Simulation summary

formula  case  theory  remark  ΔH(298 K) relative to separated reactants [kJ mol⁻¹]
reactant complex of the gas-phase addition Mo((CH3)3CN)2Cl2 + H2O → Mo((CH3)3CNH)((CH3)3CN)(OH)Cl2  multiplicity: singlet  r2SCAN-D4//ωB97X-D3(BJ)  not checked against measurements  -38.5
the product complex of the gas-phase protolysis YCp3 + HI → YCp2I + CpH  singlet  PW6B95-D3(BJ)//ωB97X-D3(BJ)  not checked against measurements  -104.5
reactant complex of the gas-phase abstraction Mo((CH3)3CN)2(N(CH3)2)2 + CH3 → Mo((CH3)3CN)2(CH3NCH2)(N(CH3)2) + CH4  doublet spin state  PBE0-D3(BJ)//ωB97X-D3(BJ)  not checked against measurements  -10.0
reactant complex of the gas-phase protolysis SiH(N(CH3)2)(OH)2 + H2O → Si(N(CH3)2)(OH)3 + H2  multiplicity: singlet  ωB97M-V//ωB97X-D3(BJ)  not checked against measurements  -29.4
intermediate formed when ScCl₃ undergoes gas-phase ligand exchange with In(CH₃)₃ to yield Sc(CH₃)Cl₂ and In(CH₃)₂Cl  on the singlet surface, new bonds made with the old ones still present  PBE0-D3(BJ)//ωB97X-D3(BJ)  not checked against measurements  -131.0
reactant complex of the gas-phase abstraction Ta((CH3)3CN)(N(CH3)2)3 + OH → Ta((CH3)3CN)(CH3NCH2)(N(CH3)2)2 + H2O  doublet spin state  ωB97M-V//ωB97X-D3(BJ)  not checked against measurements  -209.4
the reactant complex of the gas-phase ligand exchange NiCl2 + SiH(CH3)3 → NiHCl + SiCl(CH3)3  triplet  ωB97M-V//ωB97X-D3(BJ)  not checked against measurements  -59.8
gas-phase TaH(CH₃)₂Cl₂ + AlH₃ ligand-exchange product complex before dissociation into TaH₂(CH₃)Cl₂ and AlH₂(CH₃)  multiplicity: singlet  PW6B95-D3(BJ)//ωB97X-D3(BJ)  not checked against measurements  -114.1
the reactant complex of the gas-phase abstraction Ir(Me-amd)(CO)2 + NH2 → Ir(CH3NC(CH2)NCH3)(CO)2 + NH3  doublet; Me-amd: N,N'-dimethylacetamidinate  PBE0-D3(BJ)//ωB97X-D3(BJ)  not checked against measurements  -18.4
product-side complex in the gas-phase protolytic ligand exchange InF₂I + HI → InFI₂ + HF  multiplicity: singlet  r2SCAN-D4//ωB97X-D3(BJ)  not checked against measurements  -141.5
reactant complex of the gas-phase insertion NbH3Cp2 + SiF2 → NbH2(SiHF2)Cp2  multiplicity: singlet  PBE0-D3(BJ)//ωB97X-D3(BJ)  not checked against measurements  -67.2
intermediate of the gas-phase abstraction IrF6 + GeH3 → IrF5 + GeH3F  triplet, with both the old and the new bonds, off the path  r2SCAN-D4//ωB97X-D3(BJ)  not checked against measurements; strong spin-orbit coupling is left out  -275.5
pre-reactive complex for the protonolysis reaction Pt(CH₃)F(CO)₂ + HF → PtF₂(CO)₂ + CH₄ in the gas phase  multiplicity: singlet  r2SCAN-D4//ωB97X-D3(BJ)  not checked against measurements  -48.7
intermediate structure in the gas-phase conversion of RuCl₂(CO)₂ and N₂H₄ into Ru(NH₂)₂Cl₂(CO)₂ by oxidative addition  on the singlet surface, new bonds made with the old ones still present  r2SCAN-D4//ωB97X-D3(BJ)  not checked against measurements  -192.1
the reactant complex of the gas-phase ligand exchange TaH2F3 + BH3 → TaH3F2 + BH2F  singlet  PBE0-D3(BJ)//ωB97X-D3(BJ)  not checked against measurements  -197.4
product complex of the gas-phase protolysis Sc(MeCp)3 + HI → Sc(MeCp)2I + MeCpH  singlet; MeCpH: 1-methylcyclopentadiene  PBE0-D3(BJ)//ωB97X-D3(BJ)  not checked against measurements  -152.3